Within PBE, cubic Mg3CdO4 (Pm-3m, No. 221) is found to have a theoretical band gap of 1.07 eV.
Within MS2, a vanadium dopant on a Hf site in trigonal HfZr2CN2 (P3m1, No. 156) (sublattice concentration 1/4) (remark: doubtful: it includes the strain energy of another functional's geometry) is found to have a substitution energy of 2.07 eV.
Within PBE, a 2D sheet of HgTiO2Cl2 (remark: doubtful) is found to have an electron affinity of 5.75 eV.
cubic Tb3Al (Pm-3m, No. 221) was studied in PBE, where its lattice constant a equals 4.740 Å, its density equals 7.857 g/cm³, its mean distance to the nearest neighbour equals 3.351 Å and its shortest distance between two atoms equals 3.351 Å.
tetragonal CoNiCu(100) (I4mm, No. 107) (6.2 Å thick film) was studied in PBEsol, where its mean distance to the nearest neighbour equals 2.379 Å, its distance between the film's outermost nuclei equals 4.897 Å and its shortest distance between two atoms equals 2.322 Å.
Within r²SCAN+D3(BJ)-ATM, a 2D sheet of In2Ga4SeS5 (remark: doubtful) is found to have an ionization potential of 6.27 eV.
Within PBEsol, the (110) surface of B2 TiOs (Pm-3m) (10.8 Å film) is found to have a surface energy of 3.20 J/m2.
rhombohedral Cs12O2Br5Cl3 (R32, No. 155) was studied in r²SCAN (remark: doubtful), where its hole mass (harmonic mean over directions) equals 6.403 m_e.